DFT results

formula & symmetry & theory & magnetic moment [μB/atom] \\
\hline
Ge$_{2}$MoO$_{6}$ & I4$_{1}$md & r²SCAN+U & 0.0 \\